Relaxed structures from a DFT study of these cases:
- bulk tetragonal (P4mm) PbZr0.5Ti0.5O3; ordered alloy, stress-free
- bulk CsCl-type CoAl; stress-free
- a shorted capacitor of tetragonal (P4mm) PbZr0.5Ti0.5O3 (001) between Co-ended CoAl(001) electrodes; 17 cation planes thick, ending in PbO, ordered alloy, CsCl-type CoAl strained to fit the film, abrupt single-domain model

They can include metastable forms, forms that only their symmetry keeps from distorting, and reference structures, such as a clean host or a free molecule. Many lattices were held, and may come from another functional. Learned potentials proposed many of the starting structures, and made any amorphous part.

A periodic stack of film and electrode (12 Al, 16 Co, 50 O, 18 Pb, 8 Ti and 8 Zr atoms), relaxed in r2SCAN+rVV10 with its third lattice vector free:
112
Lattice="5.6398 0 0 0 5.6398 0 0 0 46.449" pbc="T T T"
Pb 0 0 0.119
Pb 2.82 2.82 0.119
O 1.361 1.459 1.638
O 4.279 1.459 1.638
O 1.361 4.181 1.638
O 4.279 4.181 1.638
Zr 2.82 0 1.892
Ti 0 2.82 1.982
O 0 2.82 3.744
O 2.82 0 3.893
Pb 0 0 4.279
Pb 2.82 2.82 4.279
O 1.362 1.458 5.85
O 4.278 1.458 5.85
O 1.362 4.181 5.85
O 4.278 4.181 5.85
Zr 2.82 0 6.148
Ti 0 2.82 6.221
O 0 2.82 7.982
O 2.82 0 8.143
Pb 0 0 8.514
Pb 2.82 2.82 8.514
O 1.362 1.458 10.087
O 4.278 1.458 10.087
O 1.362 4.181 10.087
O 4.278 4.181 10.087
Zr 2.82 0 10.39
Ti 0 2.82 10.458
O 0 2.82 12.218
O 2.82 0 12.386
Pb 0 0 12.754
Pb 2.82 2.82 12.754
O 1.362 1.458 14.328
O 4.278 1.458 14.328
O 1.362 4.181 14.328
O 4.278 4.181 14.328
Zr 2.82 0 14.632
Ti 0 2.82 14.699
O 0 2.82 16.459
O 2.82 0 16.629
Pb 0 0 16.997
Pb 2.82 2.82 16.997
O 1.362 1.458 18.572
O 4.278 1.458 18.572
O 1.362 4.181 18.572
O 4.278 4.181 18.572
Zr 2.82 0 18.877
Ti 0 2.82 18.944
O 0 2.82 20.705
O 2.82 0 20.873
Pb 0 0 21.242
Pb 2.82 2.82 21.242
O 1.362 1.458 22.817
O 4.278 1.458 22.817
O 1.362 4.181 22.817
O 4.278 4.181 22.817
Zr 2.82 0 23.123
Ti 0 2.82 23.19
O 0 2.82 24.951
O 2.82 0 25.119
Pb 0 0 25.485
Pb 2.82 2.82 25.485
O 1.362 1.458 27.06
O 4.278 1.458 27.06
O 1.362 4.181 27.06
O 4.278 4.181 27.06
Zr 2.82 0 27.371
Ti 0 2.82 27.429
O 0 2.82 29.188
O 2.82 0 29.368
Pb 0 0 29.694
Pb 2.82 2.82 29.694
O 1.357 1.463 31.258
O 4.283 1.463 31.258
O 1.357 4.177 31.258
O 4.283 4.177 31.258
Zr 2.82 0 31.625
Ti 0 2.82 31.662
O 0 2.82 33.48
Pb 0 0 33.639
Pb 2.82 2.82 33.639
O 2.82 0 33.654
Co 2.82 0 35.644
Co 0 2.82 35.638
Co 0 0 36
Co 2.82 2.82 36
Al 1.409 1.411 37.149
Al 4.231 1.411 37.149
Al 1.409 4.228 37.149
Al 4.231 4.228 37.149
Co 0 0 38.631
Co 2.82 0 38.58
Co 0 2.82 38.581
Co 2.82 2.82 38.631
Al 1.41 1.41 40.003
Al 4.23 1.41 40.003
Al 1.41 4.23 40.003
Al 4.23 4.23 40.003
Co 0 0 41.409
Co 2.82 0 41.404
Co 0 2.82 41.399
Co 2.82 2.82 41.409
Al 1.412 1.408 42.842
Al 4.228 1.408 42.842
Al 1.412 4.231 42.842
Al 4.228 4.231 42.842
Co 0 0 44.081
Co 2.82 2.82 44.081
Co 2.82 0 44.3
Co 0 2.82 44.276
O 0 2.82 46.024
O 2.82 0 46.112
